First-principles data

C3 Ga1 V4 (P63/mmc), dilute-limit Se incorporation
functional: r²SCAN
E_sol(Se_C): 3.29 eV
heat of solution of selenium on the carbon sublattice at the solubility limit: 4.66 eV
volume change per Se atom substituting for C: 14.5 Å3

C1 Ti1 V2 (Cmcm), dilute-limit Se incorporation
functional: r²SCAN
E_sol(Se_C): -1.16 eV
heat of solution of selenium on the carbon sublattice at the solubility limit: 1.26 eV
volume change per Se atom substituting for C: 12.1 Å3